DFT results

Q: What does r2SCAN+U give for Sr3YCoO6 (R-3c) (absolute temperature 300 K)?
A: The lattice thermal conductivity within one 100 nm grain (a) is 4.2 W/(m K), the lattice thermal conductivity within one 100 nm grain (b) is 4.2 W/(m K) and the lattice thermal conductivity within one 100 nm grain (c) is 6.8 W/(m K).

Task: estimate the r²SCAN result for K3SmGa3B12S12I (P6322) (absolute temperature 300 K).
Answer: lattice thermal conductivity within one 100 nm grain (a) 0.35 W/(m K), lattice thermal conductivity within one 100 nm grain (b) 0.35 W/(m K) and lattice thermal conductivity within one 100 nm grain (c) 0.65 W/(m K)

Task: estimate the r2SCAN+U result for BaCo2Sn2O7 (C2/m) (absolute temperature 300 K).
Answer: lattice thermal conductivity within one 100 nm grain (a) 3.3 W/(m K), lattice thermal conductivity within one 100 nm grain (b) 3.2 W/(m K) and lattice thermal conductivity within one 100 nm grain (c) 2.2 W/(m K)

Task: estimate the r2SCAN+rVV10 result for KAlBr4 (Pnna) (absolute temperature 300 K).
Answer: lattice thermal conductivity within one 100 nm grain (a) 0.37 W/(m K), lattice thermal conductivity within one 100 nm grain (b) 0.39 W/(m K) and lattice thermal conductivity within one 100 nm grain (c) 0.26 W/(m K)

Q: What does r²SCAN give for Na2PtF6 (P321) (absolute temperature 300 K)?
A: The lattice thermal conductivity within one 100 nm grain (a) is 0.89 W/(m K), the lattice thermal conductivity within one 100 nm grain (b) is 0.89 W/(m K) and the lattice thermal conductivity within one 100 nm grain (c) is 0.80 W/(m K).

Q: What does r2SCAN+U give for BiNi2BP2O10 (P21/m) (absolute temperature 600 K)?
A: The lattice thermal conductivity within one 100 nm grain (a) is 1.5 W/(m K), the lattice thermal conductivity within one 100 nm grain (b) is 1.5 W/(m K) and the lattice thermal conductivity within one 100 nm grain (c) is 1.7 W/(m K).

Task: estimate the r2SCAN+U result for Cu2InCrO4 (P-3m1) (absolute temperature 600 K).
Answer: lattice thermal conductivity within one 100 nm grain (a) 7.5 W/(m K), lattice thermal conductivity within one 100 nm grain (b) 7.5 W/(m K) and lattice thermal conductivity within one 100 nm grain (c) 9.0 W/(m K)

Task: estimate the r²SCAN result for BaVTeO6 (P-31c) (absolute temperature 600 K).
Answer: lattice thermal conductivity within one 100 nm grain (a) 2.2 W/(m K), lattice thermal conductivity within one 100 nm grain (b) 2.2 W/(m K) and lattice thermal conductivity within one 100 nm grain (c) 1.1 W/(m K)